Calculated properties

LiC (Immm), N-on-C substitution (N_C), 1 in 16 by HSE (remark: doubtful) → net spin moment of the cell 0.250 μB, largest spin moment on one atom 0.032 μB
Cs2PdC2 (P-3m1), Ga substituting for C, 1 in 12 by r²SCAN+D3(BJ) → net spin moment of the cell 1 μB, largest spin moment on one atom 0.270 μB
LaYO3 (P3m1), Zr substituting for Y, 25% Zr by GGA-PBEsol → net spin moment of the cell 1 μB, largest spin moment on one atom 0.094 μB
Zr2IrAuSn2 (R3m), Fe-on-Ir substitution (Fe_Ir), 1 in 4 by GGA-PBE → net spin moment of the cell 0.940 μB, largest spin moment on one atom 0.799 μB
AgAlTe2 (I-42d), Sn-on-Al substitution (Sn_Al), 10% Sn by DFT-LDA (remark: doubtful) → net spin moment of the cell 0.264 μB, largest spin moment on one atom 0.033 μB
ordered Cd0.5Hg0.5Te (R3m), Sb-on-Te substitution (Sb_Te) (next to 3 Cd and 1 Hg), 1 in 14 by GGA-PBE (remark: doubtful) → net spin moment of the cell 0.186 μB, largest spin moment on one atom 0.021 μB
BP (P63/mmc), Si-on-P substitution (Si_P), 1 in 18 by r²SCAN (remark: doubtful) → net spin moment of the cell 0.926 μB
YScSiO5 (C2), Cl-on-O substitution (Cl_O) (site 3 of 10), 1 in 20 by GGA-PBEsol → net spin moment of the cell 1 μB, largest spin moment on one atom 0.223 μB
Li2PNO6 (R32), Pt-on-Li substitution (Pt_Li), 7.14% Pt by GGA-PBE → net spin moment of the cell 1 μB, largest spin moment on one atom 0.712 μB
Cu2FeSnSe4 (I-42m), neutral Sn vacancy, 32-atom cell by HSE (remark: doubtful) → net spin moment of the cell 0.054 μB
ZrSnS4 (P-3m1), Nb-on-Zr substitution (Nb_Zr), 16.7% Nb by PBE+D3(BJ) (remark: doubtful: the moment doesn't fit the electron count, so bands are partly filled on this k-mesh) → net spin moment of the cell 0.625 μB, largest spin moment on one atom 0.265 μB
YTaO4 (P21), N-on-O substitution (N_O) (next to 3 O, 2 Ta and 2 Y), 1 in 16 by RPBE → net spin moment of the cell 1 μB, largest spin moment on one atom 0.686 μB
half-Heusler ScNiSb (F-43m), Ag-on-Ni substitution (Ag_Ni), 12.5% Ag by DFT-LDA (remark: doubtful) → net spin moment of the cell 0.000 μB, largest spin moment on one atom 0.000 μB
ordered Mg0.5Hg0.5Se0.5Te0.5 (R3m), Tl-on-Hg substitution (Tl_Hg), 14.3% Tl by LAK (remark: doubtful) → net spin moment of the cell 0.926 μB
InGa2N3 (I-4m2), neutral In monovacancy (V_In), 30-atom cell by GGA-PBE → net spin moment of the cell 3 μB, largest spin moment on one atom 0.670 μB
ZnSe2O5 (Pbcn), neutral Se monovacancy (V_Se), 32-atom cell by GGA-PBEsol → net spin moment of the cell 1.942 μB, largest spin moment on one atom 1.008 μB
double perovskite Ba2CoWO6, In-on-Co substitution (In_Co), 1 in 4 by GGA-PBEsol → net spin moment of the cell 8.001 μB, largest spin moment on one atom 2.453 μB
InAl5P6 (P3m1), neutral P vacancy (site 5 of 6), 48-atom cell by HSE (remark: doubtful) → net spin moment of the cell 0.500 μB, largest spin moment on one atom 0.040 μB
MgZn2O3 (P3m1), N-on-O substitution (N_O) (next to 3 Mg and 1 Zn), 16.7% N by TPSS → net spin moment of the cell 0.975 μB, largest spin moment on one atom 0.700 μB
rutile GeO2 (P42/mnm), neutral Ge vacancy, 24-atom cell by r²SCAN → net spin moment of the cell 4 μB, largest spin moment on one atom 0.499 μB
InGaAs2 (P3m1), Sn substituting for As (next to 1 Ga and 3 In), 1 in 18 by DFT-LDA (remark: doubtful) → net spin moment of the cell 0.499 μB, largest spin moment on one atom 0.079 μB
MgCd3Zn2O6 (P3m1), Cu-on-Zn substitution (Cu_Zn) (site 2 of 2), 25% Cu by WC → net spin moment of the cell 0.938 μB, largest spin moment on one atom 0.541 μB
ordered LiTa0.5Nb0.5O3 (R3), W-on-Nb substitution (W_Nb), 1 in 4 by GGA-PBEsol (remark: doubtful) → net spin moment of the cell 0.333 μB, largest spin moment on one atom 0.168 μB
In3GaPAs3 (R3m), neutral As-on-Ga antisite, 32-atom cell by DFT-LDA (remark: doubtful) → net spin moment of the cell 0.000 μB